DFT results

Within DFT-r2SCAN, P on Te's site next to interstitial H in zinc-blende CdTe (F-43m) (charge 0, atom: Te with 4 Cd at 2.77 to 2.87 Å, 3.9 Å from the defect) is found to have a QTAIM atomic charge of Te in the ground state of -0.59 e and a shift in the QTAIM atomic charge of Te from its value in the defect-free crystal of 0.01 e.